Computed values

V3Al2C (P4132)
functional: LDA
average DOS within approximately ±0.4 eV of the Fermi level: 0.553 states/eV per atom

CaCo₃B₂ (P6/mmm), neutral C interstitial, periodic cell with 36 atoms
functional: PBEsol
average DOS within approximately ±0.4 eV of the Fermi level: 0.497 states/eV per atom